DFT results

Crystal; Symmetry; Functional; Remark; Result; experiment
Sc6C2N; C2/m; PET-OMat-S (machine-learned potential); -; lowest optical phonon at the zone centre (negative if imaginary) 161.3 cm⁻¹; -
tetragonal intermetallic BaSrPb; No. 129; N12; -; lowest optical phonon at the zone centre (negative if imaginary) 40.23 cm⁻¹; -
orthorhombic cobalt lithium cadmium silicide (Co6Li2CdSi3); No. 65; DFT-r2SCAN; -; lowest optical phonon at the zone centre (negative if imaginary) 127.6 cm⁻¹; -
rhombohedral Ge4O7S; No. 146; MACE-MPA-0 (machine-learned potential); -; lowest optical phonon at the zone centre (negative if imaginary) 51.69 cm⁻¹; -
monoclinic intermetallic Ba4PtAu; No. 12; PET-OMat-S (machine-learned potential); -; lowest optical phonon at the zone centre (negative if imaginary) 32.48 cm⁻¹; -
tetragonal intermetallic Nb3Ru4Pt; No. 139; DFT-PBEsol; -; lowest optical phonon at the zone centre (negative if imaginary) -64.71 cm⁻¹; -
monoclinic ordered Sr1.5Ca1.5Pb5; No. 5; PET-OMat-S (machine-learned potential); -; lowest optical phonon at the zone centre (negative if imaginary) 24.18 cm⁻¹; -
tetragonal intermetallic MnCu4Zn5; No. 123; PET-OMat-S (machine-learned potential); -; lowest optical phonon at the zone centre (negative if imaginary) 57.10 cm⁻¹; -
orthorhombic potassium palladium oxide (K2PdO2); No. 36; MACE-MPA-0 (machine-learned potential); -; lowest optical phonon at the zone centre (negative if imaginary) 20.07 cm⁻¹; -
tetragonal AlBN2; No. 115; DFT-PBEsol; -; "lowest optical phonon at the zone centre (negative if imaginary) 230.7 cm⁻¹; mean electronic relative permittivity 4.813; long-wavelength refractive index (mean over directions) 2.194; birefringence (extraordinary less ordinary index) -0.021"; -
monoclinic intermetallic Co2Pt4Ni3; No. 12; PET-OMat-S (machine-learned potential); -; lowest optical phonon at the zone centre (negative if imaginary) 63.61 cm⁻¹; -
monoclinic ordered In0.2Ga0.8As; No. 8; MACE-MPA-0 (machine-learned potential); -; lowest optical phonon at the zone centre (negative if imaginary) 54.20 cm⁻¹; -
trigonal barium europium antimonide (Ba2EuSb2); No. 164; PET-OMat-S (machine-learned potential); -; lowest optical phonon at the zone centre (negative if imaginary) 56.45 cm⁻¹; -
cubic rubidium thallium ruthenium fluoride (RbTlRuF6); No. 216; SevenNet-l3i5 (machine-learned potential); -; lowest optical phonon at the zone centre (negative if imaginary) -59.86 cm⁻¹; -
LiBa2AgP2; P-6m2; DFT-r2SCAN; -; lowest optical phonon at the zone centre (negative if imaginary) 66.96 cm⁻¹; -
triclinic C6H4F4Br2As2; No. 2; rVV10; -; lowest optical phonon at the zone centre (negative if imaginary) 28.43 cm⁻¹; -
monoclinic AgHSe; No. 9; DFT-PBEsol; -; "lowest optical phonon at the zone centre (negative if imaginary) 44.94 cm⁻¹; onset of strong absorption (10 per μm) 1.947 eV; reflectance at 589 nm 31.26 %; refractive index at 589 nm 3.400; extinction coefficient at 589 nm 0.651; refractive index at 193 nm 1.967"; -
hexagonal intermetallic YPd2Al3; No. 191; DFT-HSE06; -; lowest optical phonon at the zone centre (negative if imaginary) 126.2 cm⁻¹; -
tetragonal ordered Sr0.5Ca0.5Te2; No. 125; DFT-PBEsol; -; lowest optical phonon at the zone centre (negative if imaginary) 24.81 cm⁻¹; -
trigonal Mg3SSe2; No. 156; DFT-PBEsol; -; "lowest optical phonon at the zone centre (negative if imaginary) 32.53 cm⁻¹; mean electronic relative permittivity 4.538; long-wavelength refractive index (mean over directions) 2.130; birefringence (extraordinary less ordinary index) 0.028"; -
orthorhombic intermetallic BaLa2Hg4; No. 71; SevenNet-l3i5 (machine-learned potential); -; lowest optical phonon at the zone centre (negative if imaginary) 21.64 cm⁻¹; -
trigonal As3B6PSb2; No. 156; DFT-PBEsol; -; lowest optical phonon at the zone centre (negative if imaginary) 70.33 cm⁻¹; -
RbCsO6; Cmmm; MACE-MPA-0 (machine-learned potential); doubtful: it relaxed to a cell whose proportions differ from the given one's by over 8%; lowest optical phonon at the zone centre (negative if imaginary) -62.08 cm⁻¹; -
quartz (O2Si); No. 154; DFT-r2SCAN; -; "lowest optical phonon at the zone centre (negative if imaginary) 129.8 cm⁻¹; mean electronic relative permittivity 2.384; long-wavelength refractive index (mean over directions) 1.544; birefringence (extraordinary less ordinary index) 0.009"; electronic permittivity = 2.4 (α-quartz), refractive index = 1.553 (quartz, at 589.3 nm, 293 K), size of the birefringence = 0.009 (quartz, approximate value)